{"formula": "Si3Se4", "sg": "Pbam", "case": "+1.6% uniaxial deformation along [010], cell otherwise fixed", "xc": "DFT (r2SCAN)", "remark": "doubtful: a control may not isolate what it is meant to, or may not be quite as described", "wavenumber of the lowest-lying optical phonon at the Brillouin zone centre (negative if imaginary) [cm⁻¹]": 30.66}
{"formula": "InSbSeTe2", "sg": "C2/m", "case": "+2% [010] uniaxial strain", "xc": "rVV10", "wavenumber of the lowest-lying optical phonon at the Brillouin zone centre (negative if imaginary) [cm⁻¹]": 38.19}
{"formula": "SrCaBi4O8", "sg": "Cm", "case": "+1.2% biaxial strain parallel to (100)", "xc": "PET-OMAD-S+D3(BJ) (machine-learned potential)", "strain energy [meV/atom]": 1.376, "mean in-plane normal stress in the tension-positive convention [GPa]": 1.151}
{"formula": "Ge5S2Se6Te2", "sg": "P3m1", "xc": "DFT-LDA", "density of states N(E) averaged over approximately E_F ± 0.4 eV [states/eV per atom]": 0.472}